Task: estimate the the study of adsorption in HSE06+D4 (starting from r2SCAN's structures) result for the (010) face of BaNi3As2 (C2/m).
Answer: adsorption energy of CO by HSE06+D4 -2.058 eV

Task: estimate the the study of adsorption in HSE06+D4 (starting from r2SCAN's structures) result for the (115) face of Ca5Rh14B10 (Fmmm).
Answer: adsorption energy of CO by HSE06+D4 -2.168 eV

Q: What does the study of adsorption in HSE06+D4 (starting from r2SCAN's structures) give for the (111) surface of NbW (Cmmm)?
A: The adsorption energy of CO by HSE06+D4 is -2.88 eV.

Q: What does the study of adsorption in HSE06+D4 (starting from r2SCAN's structures) give for the (102) surface of CuZn2InSe4 (I-42m)?
A: The adsorption energy of CO by HSE06+D4 is -0.68 eV.

Task: estimate the the study of adsorption in HSE06+D4 (starting from r2SCAN+rVV10's structures) result for the (110) face of Ba3ZnON2 (P4/mmm).
Answer: adsorption energy of CO by HSE06+D4 -2.45 eV

Task: estimate the the study of adsorption in HSE06+D4 (starting from r2SCAN+rVV10's structures) result for the (110) face of Rb2HgSnTe4 (I-42m).
Answer: adsorption energy of CO by HSE06+D4 -0.32 eV

Task: estimate the the study of adsorption in HSE06+D4 (starting from r2SCAN+rVV10's structures) result for the (001) face of MnPd5S (P4/mmm).
Answer: adsorption energy of CO by HSE06+D4 -1.70 eV

Q: What does the study of adsorption in HSE06+D4 (starting from r2SCAN+rVV10's structures) give for the (1110) face of MgCd4Te5 (I-4m2)?
A: The adsorption energy of CO by HSE06+D4 is -0.51 eV.